DFT results

r²SCAN+rVV10 gives P-4m2 HgCdTe2(100) [zincblende (110)] on I4/mmm Ba2HfS4(001) an ideal work of separation of 0.293 J m⁻², a shortest interatomic distance across the interface of 2.60 angstrom and an interface dipole Δ of 1.21 eV.
r²SCAN+rVV10 gives I-4 Ni3P(101) on C2/c Nb2O5(001) (remark: this method failed a lab check: work of separation) an ideal work of separation of 1.00 J m⁻².
r²SCAN+rVV10 gives Ag(111) [Fm$\bar{3}$m] on a MoO$_{2}$(101) [P4$_{2}$/mnm] substrate an ideal work of separation of 1.33 J m⁻² and a shortest interatomic distance across the interface of 2.46 angstrom.
r²SCAN+rVV10 predicts that R-3m BaSiF6(11-20) on P63/mmc MoSe2(0001) has an ideal work of separation of 0.262 J m⁻², a shortest interatomic distance across the interface of 3.05 angstrom and an interface dipole Δ of 0.222 eV.